Simulation summary

With r2SCANh, we obtain for Nb3 Sb2 Te5 [#217] a computed energy band gap of 1.43 eV. Calculations on Be1 K6 O4 [#186] with hybrid DFT (HSE06) yield a computed energy band gap of 2.76 eV. With DD-r2SCANH with spin-orbit coupling, we obtain for Mg8Cd8OTe8Se7 [P1] a computed energy band gap of 1.61 eV. With GW (G0W0@r2SCAN), we obtain for N1 Nd3 Se3 [#62] (remark: 4f levels left out) a computed energy band gap of 2.14 eV. With DD-r2SCANH, we obtain for Al1 Li1 O4 Ti1 [#74] a computed energy band gap of 5.45 eV. Calculations on O4 Rb2 U1 [#139] with DD-r2SCANH with spin-orbit coupling yield a computed energy band gap of 4.38 eV. With r2SCAN+rVV10, we obtain for Mg3 S2 Se1 [#9] a computed energy band gap of 3.71 eV. With hybrid DFT (HSE06), we obtain for Er1 O4 Sb1 [#2] (remark: 4f levels left out) a computed energy band gap of 4.31 eV.